DFT results

Within r2SCAN+rVV10, Ti6Ge5(010) [Ibam] on SrMnO3(110) [Pm-3m] (remark: this method failed a lab check: work of separation) is found to have an interface separation energy of 3.98 J/m2.